Simulation summary

DFT-r2SCAN predicts that the (111) face of pyrite-type ruthenium diselenide (top layer 3 Se, then Se, from the bulk band edges) has an IP of 6.06 eV.
DFT-HSE06 gives the (100) face of Ag2SrBaSe2F2 (P4mm) (top layer BaAgSeF, then SrAgSeF, from the bulk band edges) an IP of 4.24 eV.
DFT-r2SCAN gives the (101) surface of K4ThMo4O16 (I41/a) (ending in O (out of KO) over K (out of KMo), Mo (out of KMo), 2 O, O, O, K (out of KO) and 2 O, from the bulk band edges) an IP of 7.00 eV.
r2SCAN+U predicts that the (0001) face of NASICON-type MnTi4P6O24 (top layer Ti, then 3 O, from the bulk band edges) has an IP of 7.93 eV.
DFT-HSE06 predicts that the (321) surface of La2NbO5 (I4/m) (ending in O over O and LaNbO, from the bulk band edges) has an IP of 6.17 eV.
DFT-r2SCAN gives the (310) face of CuNa2As (Cmcm) (top layer As, then Na, from the bulk band edges) an IP of 3.53 eV.
DFT-HSE06 predicts that the (102) surface of BaNd2CoS5 (I4/mcm) (ending in Nd over S, from the bulk band edges) (remark: 4f levels left out) has an IP of 5.48 eV.
DFT-HSE06 gives the (10-1) surface of C16H36Ag2N4O5 (C2) (ending in H (out of 3 H) over H (out of CH3O), C, CH2O (out of CH3O), 2 H, 2 H (out of 3 H) and O, from the bulk band edges) an IP of 5.82 eV.
DFT-HSE06 gives the (100) face of WSr2O5 (Pnma) (top layer 2 O, then Sr (out of SrW), O, W (out of SrW) and O, from the bulk band edges) an IP of 6.44 eV.
DFT-HSE06 predicts that the (101) face of AuBiCl6 (P-1) (top layer Cl (out of 4 Cl), then Cl, Cl, 3 Cl (out of 4 Cl) and Cl, from the bulk band edges) has an IP of 8.89 eV.
DFT-HSE06 gives the (10-14) face of lithium nitrate (R-3c) (top layer O, then LiNO, from the bulk band edges) an IP of 8.66 eV.
DFT-HSE06 predicts that the (11-20) face of MnNiCa3O6 (R-3c) (top layer 2 Ca, then 2 O, from the bulk band edges) has an IP of 4.77 eV.